Calculated properties

PET-OMat-S (machine-learned potential) gives AlBPSb (space group Pmm2, No. 25) an incompressibility of 79 GPa.